Computed values

Q: What does LDA give for a sheet of 1T-HfS2 (P-3m1) (2 layers)?
A: The CBM depth below vacuum is 5.5 eV.